At the harmonic transition-state theory on r2SCAN+rVV10//rev-vdW-DF2 level, the reaction Ir(CH2CHCHCH2)(Cp)* + O* → Ir(CH2CHCHCH2)* + cyclo[CH(O)CHCHCHCH]* on Ir(100) (remark: the same calculation in rev-vdW-DF2 missed its lab check on barriers; the path may rise further; only an estimate, as no saddle converged) shows a log10 of the forward rate constant in s⁻¹ (200 °C, per site at unit coverages) of 9.1, a log10 of the forward rate constant in s⁻¹ (300 °C, per site at unit coverages) of 9.6, a log10 of the forward rate constant in s⁻¹ (400 °C, per site at unit coverages) of 10.0 and a log10 of the backward rate constant in s⁻¹ (300 °C, per site at unit coverages) of -22.4.